Compound	Symmetry	Case	Functional	Frequency at 50% cumulative lattice thermal conductivity [cm⁻¹]	Frequency at 90% cumulative lattice thermal conductivity [cm⁻¹]
Mg4ZnO5	C2/m	at 600 K	r2SCAN	104	418
AlF₃	Cmcm	600 K	r2SCAN	164	478
SrMnPF	P4/nmm	300 K	r2SCAN	67	153
Zn₃MnSe₄	P4̄3m	300 K	r2SCAN	28	59
Sm₄O₄Se₃	Amm2	300 K	r2SCAN	54	182
Y₂CoPdO₆	P2₁/c	300 K	r2SCAN+U	67	202
Sr2Cu2ZrSe5	C2/m	at 300 K	r2SCAN	43	106
ScOBr	Pmmn	600 K	r2SCAN+rVV10	135	464
La₂SiO₄Te	Pbcm	600 K	r2SCAN	57	258
ZnCo₄O₈	C2/m	300 K	r2SCAN+U	165	360
α-Ni₂P₂O₇	-	300 K	r2SCAN+U	64	158
Ag₃TaTe₄	P4̄3m	300 K	r2SCAN+rVV10	17	36
BaSrS₂	R3̄m	300 K	r2SCAN+rVV10	49	123
LaPN2	C2/c	at 600 K	r2SCAN	54	193
CaMgGe	Pnma	300 K	r2SCAN	72	131
Ca₅As₄P₄	C2/m	600 K	r2SCAN	59	146
GeSb₂Te₄	R3m	300 K	r2SCAN+rVV10	35	83
ZnMnGa₄Se₈	C2	600 K	r2SCAN+rVV10	36	71
SrCo2(AsO4)2	P-1	at 300 K	r2SCAN+U	51	167
Sr₂FeAsO₆	Fm3̄m	600 K	r2SCAN+U	112	314
Nd₂CoPtO₆	P2₁/c	300 K	r2SCAN+U	57	148
CuPtF₆	Cc	600 K	r2SCAN	54	164
Cu₂InBS₄	I4̄	600 K	r2SCAN	48	69
LaScS₃	Pnma	300 K	r2SCAN	46	211
Y2CoMnO6	P21/c	at 600 K	r2SCAN+U	72	235
MgZnS₂	I4̄2d	300 K	r2SCAN	44	121
Ba₂CuTaO₆	Fm3̄m	600 K	r2SCAN	73	320
ZnBeTe₂	Cm	600 K	r2SCAN+rVV10	40	96
CoGeTe₃	R3̄	300 K	r2SCAN+rVV10	36	73
Ba3Se2S	C2/c	at 300 K	r2SCAN+rVV10	42	85
Ba₃TaAs₃O	Pnma	600 K	r2SCAN+rVV10	31	73
NaSr₃TaO₆	R3̄c	300 K	r2SCAN	58	153